According to r²SCAN+rVV10, bilayer GaSe with parallel layers in the AbbA AbbA stacking (biaxial strain ε = -4%, site order: bottom to top, uppercase = anion) (remark: not checked against measurements) has a ΔE_stack w.r.t. AbbA BccB of 56.00 meV per unit cell and an interlayer spacing d (between the facing atomic planes) of 3.934 Å.